Simulation summary

an O vacancy with added F near the interface of Al2O3 on cation-terminated In0.5Ga0.5As(001), 0.1 Å into the In0.5Ga0.5As from interface 1, the upper cation-terminated (001) face of In0.5Ga0.5As against Al2O3 / DFT-r2SCAN (remark: one site in one model; includes a wider rearrangement of the stack; not checked against measurements) / Eb (>0 bound) vs. interstitial F at 4.3 Å in a-Al2O3, EF = E_VBM(In0.5Ga0.5As) 0.47 eV / F binding energy (positive if bound) relative to interstitial F 4.3 Å into amorphous Al2O3, Fermi level at mid-gap of In0.5Ga0.5As 0.28 eV / binding energy of F referenced to interstitial F (4.3 Å into the amorphous Al2O3), Fermi energy at the CBM of In0.5Ga0.5As, positive = bound 0.08 eV